Relaxed structures from a DFT study of Cl on S's site at the Zn core of the 30° Shockley partial in ZnS (F-43m)

They can include metastable forms and reference structures, such as a clean host or a free molecule. Learned potentials proposed many of the starting structures, and made any amorphous part.

The defect in the dipole's cell (ClS287Zn288, charge +1), relaxed in r2SCAN:
576
Lattice="20.4859 -18.6917 0.9476 19.2474 18.6917 -1.1336 0 0 15.2456" pbc="T T T"
Zn 12.669 9.666 -0.457
Zn 25.904 9.777 -0.531
S 12.694 12.028 -0.458
S 25.898 12.078 -0.49
S 21.547 5.84 -0.362
Zn 17.103 6.579 -0.361
Zn 23.705 6.659 -0.422
S 17.102 8.918 -0.397
S 23.715 8.964 -0.442
Zn 19.298 9.711 -0.394
S 19.317 12.043 -0.376
Zn 14.914 12.789 -0.388
Zn 21.519 12.849 -0.405
Zn 21.589 3.527 -0.276
S 21.554 15.176 -0.34
Zn 17.185 15.931 -0.303
S 24.024 -0.394 -0.06
Zn 19.604 0.382 -0.083
Zn 26.194 0.207 -0.044
Zn 12.992 0.327 -0.02
S 22.006 -3.503 0.098
Zn 24.193 -2.764 0.125
Zn 17.557 -2.73 0.095
S 15.392 -3.518 0.169
S 28.754 -3.455 0.23
Zn 28.741 -5.855 0.314
S 13.265 -6.653 0.355
Zn 11.036 -2.728 0.391
Zn 31.001 -2.801 0.541
Zn 8.859 -5.83 0.552
S 35.445 -3.553 0.626
S 8.84 -3.539 0.638
Zn 4.519 -2.704 0.741
S 4.584 -0.373 0.849
S 31.196 -0.415 0.801
S 37.775 -0.419 0.756
Zn 35.613 0.376 0.801
Zn 2.425 0.41 0.913
Zn 9.136 0.309 0.961
S 35.743 2.705 0.979
Zn 4.836 3.513 1.094
Zn 31.481 3.6 1.109
S 9.326 2.675 1.221
S 31.44 5.889 1.176
Zn 29.285 0.607 1.317
S 29.237 2.857 1.339
Zn 7.122 6.584 1.255
S 11.562 5.757 1.418
Zn 27.035 6.703 1.369
S 27.013 8.992 1.364
Zn 24.813 12.876 1.427
Zn 11.572 3.368 1.466
S 24.858 5.868 1.471
Zn 13.764 6.538 1.497
Zn 20.419 6.615 1.548
S 13.778 8.899 1.456
S 20.414 8.94 1.511
Zn 15.983 9.676 1.506
Zn 22.602 9.749 1.47
S 16.011 12.023 1.518
S 22.612 12.066 1.493
Zn 18.22 12.814 1.533
S 16.118 2.703 1.61
S 22.709 2.698 1.637
Zn 18.292 3.485 1.638
S 18.241 5.819 1.552
S 18.264 15.151 1.596
Zn 20.479 15.961 1.575
S 20.732 -0.406 1.838
Zn 16.31 0.37 1.824
Zn 22.888 0.37 1.849
Zn 24.76 3.623 1.779
S 14.168 -0.414 1.89
S 27.36 -0.403 1.883
S 23.083 -15.945 2.024
S 18.687 -3.51 2.009
S 25.36 -3.493 2.048
Zn 20.864 -2.742 1.995
Zn 18.711 -15.176 2.056
S 18.761 -12.846 2.126
S 25.374 -12.83 2.118
Zn 20.972 -12.057 2.1
S 20.985 -9.719 2.121
Zn 23.192 -8.952 2.129
S 16.555 -6.621 2.148
S 23.185 -6.604 2.095
Zn 25.39 -5.861 2.135
Zn 18.741 -5.839 2.092
Zn 27.578 -2.806 2.112
Zn 14.259 -2.73 2.071
Zn 14.414 -12.041 2.207
S 14.389 -9.737 2.247
S 27.622 -9.741 2.196
Zn 16.585 -8.939 2.165
S 29.852 -6.62 2.237
Zn 29.839 -8.999 2.287
Zn 12.161 -5.865 2.268
S 12.125 -3.582 2.26
Zn 9.975 -8.924 2.391
S 9.955 -6.63 2.44
Zn 32.079 -5.901 2.391
S 32.116 -3.532 2.45
Zn 34.361 -2.784 2.534
S 5.581 -3.504 2.633
Zn 7.797 -2.69 2.565
S 7.836 -0.387 2.748
S 34.489 -0.433 2.695
Zn 32.367 0.417 2.737
Zn 38.883 0.39 2.67
S 1.318 -0.393 2.811
Zn 5.707 0.407 2.76
Zn 34.701 3.52 2.893
S 5.93 2.746 3
S 32.476 2.728 2.995
Zn 8.202 3.433 3.112
Zn 30.362 6.687 3.102
S 8.22 5.806 3.169
Zn 28.128 3.651 3.273
S 28.148 5.926 3.25
Zn 10.446 6.535 3.307
S 10.456 8.911 3.258
Zn 25.905 9.775 3.284
S 25.898 12.077 3.32
S 12.765 2.665 3.414
S 14.91 5.799 3.415
S 21.557 5.829 3.448
Zn 23.722 6.658 3.401
S 17.102 8.918 3.415
S 23.716 8.963 3.367
Zn 12.669 9.666 3.354
Zn 19.298 9.711 3.419
S 12.694 12.028 3.354
S 19.317 12.043 3.435
Zn 14.914 12.789 3.424
Zn 21.519 12.848 3.407
S 26.022 2.732 3.483
Zn 14.949 3.449 3.495
Zn 17.103 6.577 3.452
S 21.554 15.175 3.471
Zn 17.185 15.931 3.508
S 19.432 2.707 3.558
Zn 21.586 3.507 3.555
S 10.933 -0.54 3.699
S 17.445 -0.405 3.745
Zn 19.601 0.378 3.733
Zn 26.147 0.416 3.75
S 24.026 -0.414 3.755
Zn 12.992 0.327 3.792
Zn 21.999 -15.17 3.934
S 22.007 -3.507 3.91
Zn 24.197 -2.764 3.94
Zn 17.556 -2.732 3.908
S 19.779 -15.967 3.955
S 22.061 -12.831 4.003
Zn 17.684 -12.054 4.038
Zn 24.28 -12.063 4.023
S 24.302 -9.713 4.038
Zn 19.881 -8.947 4.027
S 19.861 -6.614 4
Zn 22.055 -5.85 3.995
S 15.39 -3.519 3.981
S 28.757 -3.461 4.049
S 15.475 -12.854 4.102
S 17.681 -9.73 4.065
Zn 26.519 -8.968 4.094
S 26.525 -6.6 4.051
Zn 28.741 -5.857 4.129
Zn 15.44 -5.833 4.056
Zn 13.292 -8.951 4.163
S 13.265 -6.653 4.167
Zn 11.035 -2.729 4.203
S 11.08 -9.711 4.281
Zn 8.858 -5.831 4.364
S 35.445 -3.553 4.438
S 8.84 -3.54 4.45
Zn 31.001 -2.795 4.354
Zn 4.519 -2.704 4.552
S 31.183 -0.411 4.614
S 37.774 -0.418 4.568
Zn 35.612 0.377 4.613
S 4.584 -0.374 4.66
Zn 2.425 0.41 4.724
Zn 9.136 0.309 4.772
S 35.744 2.706 4.789
Zn 4.836 3.513 4.905
Zn 31.478 3.603 4.922
S 9.326 2.675 5.032
S 31.449 5.893 4.99
Zn 29.266 0.617 5.136
Zn 7.122 6.584 5.067
S 29.258 2.863 5.151
S 11.562 5.757 5.229
Zn 27.023 6.7 5.169
S 27.014 8.994 5.176
Zn 24.814 12.876 5.238
Zn 11.572 3.368 5.277
S 24.857 5.855 5.287
Zn 13.764 6.538 5.309
S 13.778 8.898 5.267
S 20.416 8.936 5.321
Zn 15.983 9.676 5.317
Zn 22.604 9.746 5.281
S 16.011 12.023 5.329
S 22.613 12.064 5.304
Zn 18.22 12.814 5.345
S 16.118 2.703 5.423
Zn 24.879 3.547 5.394
S 18.244 5.818 5.363
Zn 20.426 6.61 5.355
S 18.264 15.151 5.408
Zn 20.479 15.961 5.386
S 22.738 2.713 5.452
Zn 18.292 3.484 5.453
S 20.733 -0.405 5.65
Zn 16.31 0.37 5.636
Zn 22.888 0.387 5.644
S 14.168 -0.414 5.702
S 27.335 -0.393 5.66
S 23.083 -15.945 5.836
S 18.688 -3.509 5.82
Zn 20.866 -2.739 5.804
Zn 18.711 -15.176 5.867
S 18.761 -12.846 5.936
S 25.374 -12.83 5.93
Zn 20.972 -12.057 5.912
S 20.985 -9.72 5.932
Zn 23.192 -8.952 5.94
S 23.186 -6.605 5.906
Zn 25.39 -5.859 5.947
Zn 18.742 -5.838 5.903
S 25.36 -3.497 5.86
Zn 27.568 -2.774 5.914
Zn 14.259 -2.73 5.883
Zn 14.418 -12.039 6.02
S 27.622 -9.741 6.008
Zn 16.587 -8.937 5.977
S 16.556 -6.62 5.959
S 14.392 -9.735 6.058
Zn 29.839 -8.999 6.1
S 29.853 -6.621 6.051
Zn 12.161 -5.865 6.08
S 12.125 -3.582 6.071
Zn 9.975 -8.925 6.202
Zn 32.079 -5.9 6.202
S 9.955 -6.63 6.252
S 32.116 -3.531 6.262
Zn 34.36 -2.783 6.346
S 5.581 -3.504 6.444
Zn 7.797 -2.691 6.376
S 34.486 -0.432 6.506
Zn 32.362 0.419 6.543
Zn 38.883 0.39 6.481
S 1.318 -0.393 6.622
S 7.837 -0.387 6.559
Zn 5.707 0.407 6.571
Zn 34.704 3.521 6.705
S 5.93 2.747 6.812
S 32.484 2.729 6.807
Zn 8.202 3.433 6.923
Zn 30.357 6.686 6.909
S 8.22 5.806 6.98
Zn 28.126 3.643 7.068
S 28.146 5.924 7.055
Zn 10.446 6.535 7.118
S 10.457 8.911 7.07
Zn 25.903 9.776 7.091
S 25.898 12.078 7.132
S 12.765 2.665 7.226
S 14.912 5.799 7.226
Zn 23.728 6.647 7.196
S 17.103 8.918 7.226
S 23.717 8.959 7.178
Zn 12.669 9.666 7.165
Zn 19.3 9.709 7.228
S 12.695 12.028 7.164
S 19.318 12.042 7.246
Zn 14.914 12.789 7.235
Zn 21.519 12.849 7.216
S 26.018 2.738 7.279
Zn 14.949 3.45 7.307
Zn 21.605 3.508 7.349
S 21.558 5.831 7.26
Zn 17.105 6.577 7.262
S 21.554 15.176 7.282
Zn 17.186 15.931 7.32
S 19.443 2.711 7.369
S 10.933 -0.54 7.511
Zn 19.603 0.382 7.54
Zn 26.156 0.429 7.535
S 17.447 -0.403 7.556
S 24.03 -0.408 7.558
Zn 12.992 0.327 7.604
Zn 22 -15.17 7.745
S 22.008 -3.506 7.72
Zn 24.197 -2.753 7.746
Zn 17.557 -2.73 7.718
S 19.779 -15.966 7.766
S 22.061 -12.831 7.814
Zn 17.687 -12.053 7.85
Zn 24.28 -12.062 7.835
S 24.302 -9.712 7.849
Zn 19.882 -8.945 7.839
S 19.862 -6.612 7.811
Zn 22.057 -5.848 7.805
S 15.391 -3.518 7.792
S 15.48 -12.853 7.914
S 17.683 -9.729 7.877
Zn 26.519 -8.967 7.905
S 26.526 -6.6 7.863
Zn 15.441 -5.832 7.868
Zn 28.739 -5.848 7.938
S 28.753 -3.453 7.853
Zn 13.293 -8.95 7.973
S 13.266 -6.652 7.978
Zn 11.036 -2.728 8.014
S 11.082 -9.711 8.092
Zn 8.858 -5.831 8.175
S 35.446 -3.553 8.248
Zn 30.997 -2.793 8.164
S 8.841 -3.539 8.261
Zn 4.519 -2.703 8.363
S 31.182 -0.409 8.425
S 37.774 -0.418 8.378
Zn 35.612 0.376 8.422
S 4.584 -0.373 8.471
Zn 2.425 0.41 8.536
Zn 9.137 0.309 8.584
S 35.747 2.706 8.6
Zn 4.836 3.514 8.716
Zn 31.481 3.604 8.727
S 9.326 2.675 8.844
S 31.45 5.894 8.798
Zn 29.264 0.619 8.942
Zn 7.122 6.585 8.878
S 29.261 2.866 8.958
S 11.562 5.757 9.041
Zn 27.023 6.703 8.964
S 27.015 8.997 8.986
Zn 24.814 12.878 9.048
Zn 11.572 3.368 9.088
S 24.857 5.86 9.1
Zn 13.764 6.538 9.119
S 13.779 8.899 9.078
S 20.416 8.938 9.133
Zn 15.984 9.676 9.128
Zn 22.603 9.75 9.084
S 16.011 12.023 9.14
S 22.612 12.068 9.114
S 16.12 2.704 9.234
Zn 24.879 3.551 9.153
S 18.244 5.819 9.175
Zn 20.426 6.611 9.16
Zn 18.221 12.814 9.155
S 18.265 15.151 9.219
Zn 20.48 15.961 9.198
S 22.741 2.716 9.265
Zn 18.295 3.485 9.258
Zn 16.311 0.371 9.447
Zn 22.889 0.389 9.438
S 14.169 -0.413 9.513
S 20.735 -0.403 9.46
S 27.334 -0.388 9.47
S 23.083 -15.945 9.647
S 18.689 -3.508 9.631
Zn 20.867 -2.738 9.612
Zn 18.713 -15.176 9.679
S 18.763 -12.845 9.749
S 25.374 -12.83 9.741
Zn 20.973 -12.056 9.723
S 20.986 -9.719 9.744
S 23.186 -6.603 9.718
Zn 18.743 -5.837 9.714
S 25.36 -3.494 9.669
Zn 27.568 -2.77 9.719
Zn 14.26 -2.729 9.694
Zn 14.419 -12.038 9.829
S 27.622 -9.74 9.82
Zn 23.193 -8.951 9.751
Zn 16.588 -8.936 9.787
S 16.557 -6.619 9.771
Zn 25.391 -5.857 9.756
S 14.393 -9.734 9.869
Zn 29.839 -8.997 9.91
S 29.852 -6.618 9.86
Zn 12.162 -5.864 9.891
S 12.126 -3.581 9.883
Zn 9.976 -8.923 10.01
Zn 32.079 -5.9 10.012
S 9.956 -6.629 10.063
S 32.117 -3.532 10.07
Zn 34.361 -2.783 10.156
Zn 7.797 -2.69 10.187
S 5.581 -3.502 10.256
S 34.488 -0.433 10.316
Zn 32.365 0.418 10.348
Zn 38.884 0.39 10.292
S 1.319 -0.393 10.433
S 7.837 -0.386 10.371
Zn 5.707 0.408 10.383
Zn 34.708 3.522 10.515
S 5.93 2.747 10.623
S 32.486 2.728 10.614
Zn 8.201 3.433 10.734
Zn 30.365 6.69 10.715
S 8.22 5.806 10.792
Zn 28.131 3.657 10.854
S 28.149 5.932 10.858
Zn 10.446 6.536 10.929
S 10.457 8.912 10.881
Zn 25.906 9.781 10.898
S 25.899 12.081 10.943
S 12.765 2.666 11.037
S 14.911 5.8 11.037
Zn 23.719 6.671 10.986
S 17.103 8.918 11.037
S 23.715 8.974 10.988
Zn 12.669 9.666 10.976
Zn 19.299 9.712 11.038
S 12.695 12.028 10.975
Zn 14.914 12.789 11.046
Zn 21.52 12.849 11.028
S 26.024 2.739 11.075
Zn 14.949 3.451 11.117
Zn 21.593 3.511 11.146
S 21.559 5.834 11.072
Zn 17.103 6.578 11.071
S 19.318 12.043 11.058
S 21.554 15.175 11.094
Zn 17.186 15.931 11.13
S 19.439 2.71 11.181
S 10.934 -0.539 11.322
Zn 19.606 0.381 11.35
Zn 26.147 0.425 11.332
S 17.449 -0.402 11.369
S 24.028 -0.41 11.363
Zn 12.993 0.328 11.415
S 22.008 -3.504 11.531
Zn 17.558 -2.73 11.529
S 19.78 -15.966 11.578
Zn 22 -15.169 11.557
S 22.061 -12.83 11.626
Zn 24.281 -12.061 11.646
S 19.862 -6.612 11.622
Zn 22.057 -5.847 11.616
S 15.392 -3.517 11.604
Zn 24.198 -2.759 11.553
S 15.479 -12.853 11.726
Zn 17.686 -12.053 11.661
S 17.682 -9.728 11.689
S 24.302 -9.711 11.661
Zn 26.519 -8.965 11.717
Zn 19.882 -8.945 11.65
S 26.526 -6.597 11.675
Zn 28.74 -5.85 11.748
Zn 15.442 -5.832 11.679
S 28.755 -3.452 11.661
Zn 13.294 -8.949 11.783
S 13.267 -6.651 11.789
Zn 11.036 -2.727 11.825
S 11.083 -9.708 11.902
Zn 8.86 -5.829 11.985
Zn 31 -2.8 11.974
S 35.446 -3.553 12.059
S 8.841 -3.537 12.073
Zn 4.519 -2.703 12.175
S 31.193 -0.415 12.236
S 37.775 -0.418 12.189
Zn 35.613 0.377 12.232
S 4.584 -0.373 12.283
Zn 2.425 0.41 12.347
Zn 9.136 0.309 12.395
S 35.745 2.706 12.413
Zn 4.836 3.514 12.528
Zn 31.495 3.604 12.532
S 31.444 5.892 12.611
S 9.326 2.675 12.655
S 29.259 2.854 12.746
Zn 7.122 6.585 12.69
Zn 29.281 0.604 12.757
Zn 24.765 3.653 12.759
Zn 27.041 6.716 12.759
S 27.016 9.003 12.797
Zn 11.572 3.368 12.899
S 11.562 5.758 12.852
S 24.857 5.905 12.911
Zn 13.764 6.539 12.931
S 13.779 8.899 12.89
S 20.415 8.941 12.944
Zn 15.984 9.677 12.939
Zn 22.602 9.75 12.902
S 22.613 12.067 12.928
Zn 24.814 12.877 12.86
S 16.119 2.704 13.045
S 18.241 5.82 12.985
Zn 20.419 6.617 12.968
S 16.011 12.023 12.952
Zn 18.22 12.814 12.967
S 18.264 15.151 13.03
Zn 20.479 15.961 13.009
S 22.737 2.713 13.084
Zn 18.292 3.487 13.07
Zn 22.898 0.38 13.24
S 14.169 -0.413 13.325
S 20.742 -0.399 13.273
S 27.334 -0.385 13.274
Zn 16.311 0.371 13.258
S 18.69 -3.507 13.443
Zn 20.867 -2.737 13.422
S 23.083 -15.945 13.459
Zn 18.712 -15.176 13.491
Zn 20.973 -12.056 13.535
S 23.186 -6.602 13.529
Zn 18.743 -5.836 13.525
S 25.36 -3.489 13.483
Zn 27.574 -2.79 13.531
Zn 14.261 -2.729 13.505
S 18.762 -12.845 13.56
S 25.374 -12.83 13.553
Zn 14.418 -12.038 13.641
S 20.986 -9.718 13.555
S 27.622 -9.74 13.631
Zn 23.193 -8.95 13.563
Zn 16.587 -8.937 13.599
S 16.557 -6.619 13.582
Zn 25.391 -5.858 13.569
S 14.391 -9.735 13.681
Zn 29.839 -8.998 13.721
S 29.852 -6.619 13.67
Zn 12.163 -5.863 13.702
S 12.126 -3.58 13.694
Zn 9.979 -8.919 13.819
Zn 32.08 -5.902 13.824
S 9.957 -6.626 13.874
S 32.117 -3.533 13.883
Zn 34.361 -2.784 13.968
Zn 7.797 -2.69 13.999
S 5.581 -3.503 14.068
S 34.491 -0.433 14.128
Zn 38.883 0.39 14.104
S 1.318 -0.393 14.245
S 7.836 -0.386 14.182
Zn 5.707 0.407 14.194
Zn 32.371 0.419 14.163
Zn 34.704 3.521 14.328
S 5.93 2.747 14.435
S 32.477 2.729 14.429
Zn 8.202 3.433 14.546
Zn 30.361 6.691 14.53
S 8.22 5.806 14.603
Zn 28.289 3.687 14.664
S 28.128 5.933 14.674
Zn 10.446 6.536 14.741
S 10.457 8.912 14.692
S 12.764 2.666 14.848
S 14.911 5.8 14.849
Cl 26.03 2.72 14.904
Zn 14.948 3.45 14.928
S 19.44 2.711 14.99
S 10.933 -0.54 15.134
S 17.449 -0.403 15.179
S 19.779 -15.967 15.39
Zn 22 -15.17 15.368
S 22.061 -12.831 15.437
S 19.862 -6.611 15.434
Zn 22.057 -5.848 15.428
S 15.476 -12.854 15.537
Zn 17.685 -12.054 15.472
Zn 24.28 -12.062 15.458
S 17.681 -9.729 15.5
S 24.302 -9.712 15.472
Zn 26.519 -8.967 15.528
Zn 19.882 -8.945 15.461
S 26.526 -6.599 15.485
Zn 15.44 -5.833 15.49
Zn 13.293 -8.951 15.596
S 11.078 -9.71 15.714
